Computed values

Cu3Ir4 (I4/mmm) by MACE-MPA-0 (machine-learned potential) → elastic constant C44 130.8 GPa, Poisson's ratio (Hill average) 0.289, longitudinal speed of sound in a polycrystal 4.750 km/s, transverse speed of sound in a polycrystal 2.586 km/s, elastic Debye temperature 360.6 K
Ga6P2AsSb3 (P3m1) by SevenNet-l3i5 (machine-learned potential) → elastic constant C44 21.45 GPa, Poisson's ratio (Hill average) 0.293, Vickers hardness (empirical estimate) 3.642 GPa, longitudinal speed of sound in a polycrystal 4.062 km/s, transverse speed of sound in a polycrystal 2.196 km/s, elastic Debye temperature 248.0 K
YHf4Co5 (P4/mmm) by PET-OMat-S (machine-learned potential) → elastic constant C44 46.37 GPa, Poisson's ratio (Hill average) 0.324, longitudinal speed of sound in a polycrystal 4.236 km/s, transverse speed of sound in a polycrystal 2.160 km/s, elastic Debye temperature 284.2 K
HfCrAl6 (P4/mmm) by DFT-r2SCAN (remark: doubtful) → elastic constant C44 98.50 GPa, orbital moment of the most magnetic element 0.002 μB, Poisson's ratio (Hill average) 0.171, longitudinal speed of sound in a polycrystal 6.693 km/s, transverse speed of sound in a polycrystal 4.218 km/s, elastic Debye temperature 550.2 K